Simulation summary

Formula & Case & Method & Remark & Result \\
\hline
the reaction Ni(iPr-dad)2(g) + Al(C2H5)3(g) → NiAl(s) + 4 CH3CCH(g) + 3 C2H4(g) + 4 HCN(g) + 15/2 H2(g) & iPr-dad: 1,4-diisopropyl-1,4-diazabutadiene & r²SCAN+rVV10//rev-vdW-DF2 & this method missed its lab check, putting depositions too far uphill & E$_{elec}$(products) − E$_{elec}$(reactants) 19.33 eV; Δ$_r$G at 200 °C, p$_i$ = 1 bar for every gas 5.13 eV; Δ$_r$G at 300 °C, p$_i$ = 1 bar for every gas 2.67 eV; Δ$_r$G at 400 °C, p$_i$ = 1 bar for every gas 0.21 eV \\
[TiCl$_6$]²⁻ dissolved in water & octahedral, S = 0 & B3LYP-D4/C-PCM with no outer waters & - & zero-point energy correction 16.9 kJ mol⁻¹; harmonic ν$_s$(Ti–L) 305 cm-1; coordination number of Ti 6 \\
appearance of Cl⁺ from gaseous AlCl2(NiPr2) under electron impact (co-products: AlCl(NiPr2) + 2 e⁻) & - & r²SCAN-D4//ωB97X-D3(BJ) & not checked against measurements & thermodynamic threshold (T = 0 K) 18.02 eV \\
AlN & Be$_{Al}$, charge-state-specific ground-state geometry & DD-r²SCAN & not checked against measurements & V$_{rel}$ (q = 0) -1.7 Å³; biaxial strain coefficient of the formation energy, (001) plane, tensile strain positive, charge state q = 0 68 meV/%; slope of defect formation energy vs. axial tensile strain, uniaxial stress in the [100] direction, q = 0 24 meV/% \\